Calculated properties

beta-AlLuB$_{4}$; r2SCAN, from the optical spectrum; plasma energy of the free electrons 4.43 eV
Cd$_{5}$Ba (space group P6/mmm), wavelength: 250, thickness: 10; PBEsol, from the optical spectrum; plasma energy of the free electrons 5.03 eV
NbInHg$_{2}$F$_{6}$ (space group R3); r2SCAN+rVV10, from the optical spectrum; plasma energy of the free electrons 2.92 eV
Nd3InC (space group Pm-3m, No. 221); r2SCAN, from the optical spectrum; plasma energy of the free electrons 1.59 eV
AuNaRb (space group Pnma); r2SCAN, from the optical spectrum; plasma energy of the free electrons 2.49 eV
Lu6SbTe5 (space group P-3m1); r2SCAN+rVV10, from the optical spectrum; plasma energy of the free electrons 4.97 eV
half-Heusler BiCuMg (space group F$\bar{4}$3m); r2SCAN+rVV10, from the optical spectrum; plasma energy of the free electrons 3.32 eV
orthorhombic SnPd$_{2}$; r2SCAN, from the optical spectrum; plasma energy of the free electrons 4.97 eV